## LaPtGe3(100) surface (space group P2/m), thickness t = 4.2 Å
HISS results
WF: 3.75 eV

## Y6Au5Sn (space group Cmmm)
r²SCAN+D3(BJ) results
calculated band gap: 0.00 eV